According to rev-vdW-DF2, ScBr<sub>3</sub>(a) → ScBr<sub>2</sub>(a) + Br(a) on Al<sub>3</sub>Sc(111)-Al/Sc (remark: this method missed its lab check) has an activation energy from the adsorbed reactant of 0.79 eV and an energy of the activated complex relative to the reactant in the gas phase of -2.42 eV.

At the RPBE//rev-vdW-DF2 level, the H-transfer step from adsorbed CHCCHCHCHCHO to the Ru(0001) surface, CHCCHCHCHCHO* → CHCCHCCHCHO* + H* shows an activation energy from the adsorbed reactant of 0.41 eV.

According to r2SCAN+rVV10//rev-vdW-DF2, the formation of CHCCHCHC* and adsorbed atomic carbon from CCHCHCCHC* on rhodium (111) precovered with I at an areal density of 3.0 at./nm² (surface cell area 1.01 nm²) (remark: the same calculation in rev-vdW-DF2 missed its lab check on clean surfaces' barriers; the slab's lower magnetic state isn't used) has an activation energy from the adsorbed reactant of 1.36 eV, a reverse activation barrier from the separately adsorbed products of 1.45 eV and a transition-state destabilization relative to the clean surface, both energies referenced to the gas (positive = less stable) of 0.56 eV.

At the rev-vdW-DF2 level, the Al(C<sub>2</sub>H<sub>5</sub>)Cl* fragmentation step giving AlCl* + C<sub>2</sub>H<sub>5</sub>* on a NiAl(110) slab with an Al/Ni mixed termination (remark: this method missed its lab check) shows an activation energy from the adsorbed reactant of 0.71 eV.

According to optB88-vdW//rev-vdW-DF2, Ti(CH<sub>2</sub>)(CH<sub>3</sub>)* dissociation to Ti(CH<sub>3</sub>)* and CH<sub>2</sub>* on the silicon-terminated (021) surface of C49-phase TiSi<sub>2</sub> (a < c < b setting) (remark: the same calculation in rev-vdW-DF2 missed its lab check) has an activation energy from the adsorbed reactant of 0.84 eV.

At the r2SCAN+rVV10//rev-vdW-DF2 level, Ti(C<sub>2</sub>H<sub>5</sub>)Br<sub>3</sub>* → Ti(C<sub>2</sub>H<sub>4</sub>)Br<sub>3</sub>* + H* on the Al-terminated Al<sub>3</sub>Ti(110) surface (remark: the same calculation in rev-vdW-DF2 missed its lab check) shows an activation energy from the adsorbed reactant of 1.51 eV.

At the rev-vdW-DF2 level, the reaction Mo(PhMe)2* → Mo(cyclo[C(CH2)CHCHCHCHCH])(PhMe)* + H* on Mo(110) (remark: this method missed its lab check) shows an activation energy from the adsorbed reactant of 0.41 eV and an energy of the activated complex relative to the reactant in the gas phase of -1.65 eV.

At the RPBE//rev-vdW-DF2 level, the H-transfer step from adsorbed CH<sub>3</sub>C(O)CH<sub>2</sub>O to the Cu(111) surface, CH<sub>3</sub>C(O)CH<sub>2</sub>O* → CH<sub>2</sub>C(O)CH<sub>2</sub>O* + H* shows an activation energy from the adsorbed reactant of 1.52 eV.

According to r2SCAN+rVV10//rev-vdW-DF2, RuCl(CO)* → Ru(CO)* + Cl* on the Al-terminated RuAl(100) surface (remark: the same calculation in rev-vdW-DF2 missed its lab check) has an activation energy from the adsorbed reactant of 0.51 eV.

At the RPBE//rev-vdW-DF2 level, *CCCCC → *CCC + *C2 on the Si-terminated (112) facet of tetragonal-phase WSi<sub>2</sub> (remark: the surface itself rearranges) shows an activation energy from the adsorbed reactant of 1.89 eV.

According to optB88-vdW//rev-vdW-DF2, AlF<sub>3</sub>* → AlF<sub>2</sub>* + F* on the Al-terminated Al<sub>3</sub>Ta(110) surface (remark: the same calculation in rev-vdW-DF2 missed its lab check; the top lies below the separated reactants or products) has an activation energy from the adsorbed reactant of 0.76 eV and an energy of the activated complex relative to the reactant in the gas phase of -1.65 eV.

According to optB88-vdW//rev-vdW-DF2, the reaction Mo(N(CH3)2)(NH2)* → Mo(NH2)* + N(CH3)2* on Mo/N-terminated β-Mo2N(001) (remark: the same calculation in rev-vdW-DF2 missed its lab check; the saddle has no imaginary mode on a rigid slab; an earlier saddle may be higher) has an activation energy from the adsorbed reactant of 1.28 eV.

According to rev-vdW-DF2, SiHN(CH<sub>3</sub>)<sub>2</sub>(a) → N(CH<sub>3</sub>)<sub>2</sub>(a) + SiH(a) on the (110) face of CsCl-prototype RuSi terminated by both Ru and Si (remark: this method missed its lab check) has an activation energy from the adsorbed reactant of 1.11 eV.

At the rev-vdW-DF2 level, cyclo[C(CH<sub>2</sub>CH<sub>3</sub>)(SiCl)CHCHCHCH]* → EtCp* + SiCl* on Si-terminated CoSi<sub>2</sub>(111) (remark: this method missed its lab check) shows an activation energy from the adsorbed reactant of 0.90 eV.

At the optB88-vdW//rev-vdW-DF2 level, the reaction Mo(N(CH3)2)* → Mo(CH3NCH2)* + H* on Si-terminated Mo5Si3(110) (remark: the same calculation in rev-vdW-DF2 missed its lab check; the barrier may be too low, as DFT didn't follow the whole path) shows an activation energy from the adsorbed reactant of 0.87 eV.

According to RPBE//rev-vdW-DF2, *SiI<sub>2</sub> → *SiI + *I on t-MoSi<sub>2</sub>(112) (tetragonal phase, Si-terminated) (remark: a pose with a barely broken bond is lower) has an activation energy from the adsorbed reactant of 0.06 eV.